First-principles data

Al6N5P [P31m] | DFT-r2SCAN | lattice constant a: 5.596 Å | unit-cell parameter c: 5.160 Å | D_calc: 3.119 g/cm³ | mean nearest-neighbor separation: 1.927 Å | min. Al–1NN distance: 1.870 Å | longest center-to-vertex distance in the Al coordination polyhedron: 1.985 Å
PbSnSSe [R3m], at 0.5 GPa | DFT-r2SCAN | lattice constant a: 4.225 Å | D_calc: 6.772 g/cm³ | mean nearest-neighbor separation: 2.935 Å | min. Pb–1NN distance: 2.922 Å | longest center-to-vertex distance in the Pb coordination polyhedron: 3.054 Å | relative change in volume ΔV/V0: -1.273 %
Pt2Al3 [P-3m1] | DFT-r2SCAN | lattice constant a: 4.206 Å | unit-cell parameter c: 5.194 Å | D_calc: 9.829 g/cm³ | mean nearest-neighbor separation: 2.513 Å; vs experiment: a = 4.208, c = 5.172 Å (Ni2Al3 type); Pt2Al3 (phase not stated): density 9.862 g/cm³ (phase stable below 1794 K, X-ray)
In3GaPSb3 [R3m], at 1 GPa | DFT-r2SCAN | lattice constant a: 4.417 Å | unit-cell parameter c: 43.45 Å | D_calc: 5.499 g/cm³ | mean nearest-neighbor separation: 2.653 Å | min. Ga–1NN distance: 2.636 Å | longest center-to-vertex distance in the Ga coordination polyhedron: 2.683 Å